crystal & space group & functional & remark & net magnetic moment μ [Bohr magnetons per atom] \\
\hline
Ba$_{9}$Sn$_{5}$Br$_{16}$ & No. 31 & r2SCAN & - & 0.00 \\
PaC & No. 194 & r2SCAN & - & 0.00 \\
WMoSe$_{2}$S$_{2}$ & No. 187 & r2SCAN+rVV10 & - & 0.00 \\
Sr2TeF2 & I4/mmm & r2SCAN & - & 0.00 \\
ordered Ga$_{0.25}$Al$_{0.75}$As & No. 156 & r2SCAN & - & 0.00 \\
LiAgV$_{2}$Te$_{3}$ & No. 186 & r2SCAN & - & 0.00 \\
Cs$_{12}$Cu$_{5}$V$_{6}$O$_{24}$ & No. 2 & r2SCAN+U & the magnetic order is undecided & 0.02 \\
Li$_{2}$Zn$_{2}$S$_{3}$ & No. 166 & HSE06+D3 & - & 0.00 \\
Mg$_{2}$InN & No. 164 & PBEsol & - & 0.00 \\
Nb$_{2}$CH$_{2}$ & No. 43 & r2SCAN & - & 0.00 \\
ordered Hf$_{0.5}$Zr$_{0.5}$O$_{2}$ & No. 125 & r2SCAN & - & 0.00 \\
Ge3SiO8 & Cmmm & HSEsol & - & 0.00 \\
YTaRu$_{4}$SnGe & No. 123 & r2SCAN & - & 0.00 \\
InBi$_{2}$ & No. 164 & r2SCAN+rVV10 & - & 0.00 \\
Mg$_{2}$Ti$_{2}$WN$_{5}$ & No. 194 & r2SCAN & - & 0.00 \\
MgTiTaCuAl4 & Pmm2 & r2SCAN & - & 0.00 \\
La$_{8}$TcNi & No. 119 & r2SCAN & - & 0.00 \\
In$_{3}$O$_{4}$ & No. 166 & r2SCAN+rVV10 & - & 0.00 \\
ZrAg$_{2}$ & No. 139 & r2SCAN & - & 0.00 \\
MgGe & No. 123 & PBEsol & - & 0.00 \\
Be$_{3}$N$_{2}$ & No. 194 & r2SCAN+rVV10 & - & 0.00 \\
Ba$_{2}$Hf$_{2}$(O$_{2}$)F$_{10}$ & No. 12 & r2SCAN+rVV10 & - & 0.00 \\
AgAsSe & Pnma & r2SCAN & - & 0.00 \\
Ca$_{3}$Al$_{2}$Ge$_{2}$ & No. 71 & r2SCAN & - & 0.00 \\